Computed values

[r2SCAN meta-GGA] Zr₅AlSn₂ (I4/mcm), (100)-oriented surface: workfunction = 4.08 eV
[r2SCAN meta-GGA] Y₃Co₂Ge₇ (Cmmm), (110)-oriented surface, nonmagnetic calculation: workfunction = 4.22 eV